Calculated properties

Mg4Ca3 [I4/mmm, tetragonal], (101)-oriented surface, 7.4 Å thin film by DFT (PBEsol) -> theoretical E_gap 0.00 eV
ordered In0.6Ga0.4As0.5P0.3Sb0.2 [Cm, monoclinic] by DFT (r2SCAN) -> formation energy from the elements -0.31 eV atom⁻¹
Ni3CoRh12 [P4/mmm, tetragonal], Ir_Rh (site 1 of 5), 8.33% Ir-doped by LDA (VWN) (remark: doubtful) -> M_tot per cell 6.986 Bohr magnetons
Co3Zr2Si5 [C2/c, monoclinic], Ge_Si (site 1 of 3), 1 out of 20 by DFT (r2SCAN) -> cell length a 12.01 angstrom, b 9.327 angstrom, unit-cell parameter c 5.477 angstrom, mean dopant-site bond length (CN = 4) 2.300 angstrom, volumetric strain based on volume per atom 0.500 %
KCl2 [C2/m, monoclinic], (001)-oriented surface, 8.8 Å thin film by MACE-MPA-0 (machine-learned potential) -> surface energy γ 0.13 J m-2
Ni2RhNb [Pmmn, orthorhombic], Ru_Rh, 1 out of 8 by hybrid DFT (HSE06) -> mean density of states in a window of roughly ±0.4 eV centred on E_F 0.338 states/eV per atom
Cu4Ni3 [C2/m, monoclinic], (100)-oriented surface, 5.4 Å thin film by r2SCAN+rVV10 -> surface energy γ 2.50 J m-2
Cu4AuY5 [P4/mmm, tetragonal] by DFT (PBEsol) -> elastic stiffness c33 120.6 GPa, elastic stiffness c44 38.66 GPa, isotropic Poisson ratio (VRH) 0.309, polycrystalline P-wave velocity 4.202 km s⁻¹, aggregate shear-wave velocity V_S 2.209 km s⁻¹, Debye temperature Θ_D from the average sound velocity 268.3 K
CuNiCa2 [R3m, rhombohedral] by WC (remark: doubtful) -> average Fermi velocity 4.060 10⁵ m/s
Sc2Ru3Al [Cmmm], (010) surface, 6.6 Å film by DFT-LDA (remark: doubtful: it includes the strain energy of another functional's geometry) -> surface energy γ 2.38 J m-2
Al2InP2Sb [Imm2, orthorhombic], Hg_Al (next to 4 P), 1 out of 10 by DFT (r2SCAN) -> theoretical widest gap in the density of states around E_F 0.777 eV, theoretical gap between the highest occupied and lowest unoccupied levels 0.000 eV
Ca10N4SeS3 [P1] by vdW-DF2 (remark: doubtful: it includes the strain energy of another functional's geometry) -> formation energy from the elements -1.72 eV atom⁻¹
ordered MoS0.5Se0.5Te [Pm, monoclinic] by DSH -> theoretical widest gap in the density of states around E_F 1.069 eV, theoretical gap between the highest occupied and lowest unoccupied levels 1.069 eV
Cu2LiSi [Fm-3m, cubic], Ag_Cu, 1 out of 16 by r2SCAN+rVV10 -> substitutional energy 0.62 eV
Ga2Y6O [Fm-3m, cubic] by r2SCAN+rVV10 -> mean density of states in a window of roughly ±0.4 eV centred on E_F 0.875 states/eV per atom
MoN2 (molybdenum dinitride) [P-6m2, hexagonal], (11-20)-oriented surface, 11.5 Å thin film by r2SCAN+SOC -> work function 3.24 eV
rhombohedral BTO by PBEsol0 -> theoretical widest gap in the density of states around E_F 4.648 eV, theoretical gap between the highest occupied and lowest unoccupied levels 4.648 eV; vs measured: BaTiO3 (P4mm): band gap = 3.3 eV (n-type)
RhRuZr4 [P4/mmm, tetragonal] by PET-OMAD-S (machine-learned potential) -> compression modulus 132 GPa
Al2Cu4Ni [Cm, monoclinic] by hybrid DFT (HSE06) -> theoretical E_gap 0.00 eV
Fe5CoNi4 [P4/mmm], (110) surface, 3.5 Å film by PBEsol+DMFT -> largest lasting magnetic moment of any d shell in the paramagnetic regime 2.743 Bohr magnetons, largest instantaneous d-shell moment m_inst 2.882 Bohr magnetons
PtCa2Si [P2_1/m, monoclinic] by vdW-DF3-opt1 -> mean density of states in a window of roughly ±0.4 eV centred on E_F 0.545 states/eV per atom
LTO NiLa2O4, Pb_La, 25% Pb-doped by DFT (r2SCAN) -> mean density of states in a window of roughly ±0.4 eV centred on E_F 0.084 states/eV per atom, spin polarization near the Fermi level 94.78 %, M_tot per cell 3 Bohr magnetons, maximum atom-resolved spin moment 1.327 Bohr magnetons
La2Ta2O5Se2 [I4/mmm], (101) surface, 8.0 Å film by DFT (r2SCAN) -> surface energy γ 0.53 J m-2
Ni5GeAs2 [Immm, orthorhombic] by PET-OMat-S (machine-learned potential) (remark: without LO-TO splitting) -> highest-frequency Γ mode without LO–TO splitting 292 cm⁻¹
W2InCuO8 [P2, monoclinic], S_O (site 3 of 4), 1 out of 16 by DFT (r2SCAN) -> cell length a 4.923 angstrom, b 5.980 angstrom, unit-cell parameter c 5.070 angstrom, mean shortest interatomic distance from the doping site 2.192 angstrom, volumetric strain based on volume per atom 6.971 %
CdAg2O4 [I4_1/a, tetragonal] by DFT (r2SCAN) -> m_e* 2.45 m₀
GaIn2P2Sb [Imm2, orthorhombic], (010)-oriented surface, 18.8 Å thin film by vdW-DF-C09 -> IP 4.52 eV
Bi2Ag2O2SSe [P4mm, tetragonal], Te_Se, 1 out of 4 by B1WC -> theoretical widest gap in the density of states around E_F 1.201 eV, theoretical gap between the highest occupied and lowest unoccupied levels 1.201 eV
LaMn6Sn4Ge2 [P6/mmm] by DFT (PBEsol) -> formation energy from the elements -0.21 eV atom⁻¹
PtSrSb [P-6m2, hexagonal], (11-20)-oriented surface, 6.8 Å thin film by rev-vdW-DF2 (remark: doubtful: it includes the strain energy of another functional's geometry) -> surface energy γ 0.99 J m-2
ordered SrIn1.5Ga0.5S4 [P222, orthorhombic] by PET-MAD-S 1.6 (machine-learned potential) -> aggregate shear-wave velocity V_S 2.274 km s⁻¹, Debye temperature Θ_D from the average sound velocity 255.2 K
NiIrY2 [Amm2, orthorhombic], (110)-oriented surface, 8.4 Å thin film by HSE12 -> work function 3.42 eV